Simulation summary

Calculations on Nb replacing Ti in Ti2PbSrO6 (I4mm) (1-in-6 replacement) with PET-MAD-S 1.6 (machine-learned potential) yield a ΔE_sub of 1.54 eV. With PBE+D3(BJ), we obtain for Cl replacing Te (site 3 of 5) in ordered Sb2S0.5Te2.5 (P1) (1-in-15 replacement) a ΔE_sub of -0.33 eV. Calculations on Sb replacing Pb in SnPbSSe (R3m) (1-in-7 replacement) with PET-OMAD-S (machine-learned potential) yield a ΔE_sub of 0.94 eV. Calculations on Sc replacing Ca in In2Ca (P63/mmc) (1-in-12 replacement) with PET-OMAD-S (machine-learned potential) yield a ΔE_sub of 0.64 eV.